Within DFT-PBEsol, FeCo4In5 (No. 123) is found to have an average volume per atom of 14.7 Å³/atom.

Within DFT (r2SCAN), Ga8P2As4BiSb (I-42m) is found to have an average volume per atom of 23.8 Å³/atom.

Ge2Sn4Se5Te (No. 156) was studied in DFT (r2SCAN), where its average volume per atom equals 27.2 Å³/atom.

Within DFT (LDA), CoOBr (No. 59) is found to have an average volume per atom of 14.7 Å³/atom.